DFT results

Task: estimate the SevenNet-0 (machine-learned potential) result for a Pb atom occupying an In lattice site (site 5 of 5) in In₅AlP₄As₂ (Cm) (1 out of 15).
Answer: substitutional energy 0.82 eV

Task: estimate the PBEsol result for an In atom occupying a Si lattice site (site 1 of 2) in PtPdSi₂ (P2₁/m) ((010) biaxial strain ε∥ = -3% (ordered-cell indexing), 1 of 16 sublattice sites).
Answer: substitutional energy 0.66 eV